First-principles data

Crystal  System  Method  Remark  Lowest principal static permittivity  Middle principal static permittivity  Highest principal static permittivity
BaZrO3 (perovskite, 8 f.u. cell, 2 Hf in place of Zr)  one quasi-random cell, stress-free, space group Cmcm, pseudocubic axes a ≤ b ≤ c, single domain at 0 K and fixed strain  GGA-PBEsol  the same calculation in r2SCAN+rVV10 missed its lab check; its symmetry isn't settled  47.9  52.5  56.3